First-principles data

Formula  Space group  Method  Width of the Fermi-level window between the doping limits [eV]
cubic CdO2  Pa-3  derived from HSE06, and from the study of doping limits (r²SCAN, against HSE06's band edges)  2.61
Cd1 Ge1 Li2 Se4  No. 31  derived from HSE06, and from the study of doping limits (r²SCAN+rVV10, against HSE06's band edges)  1.21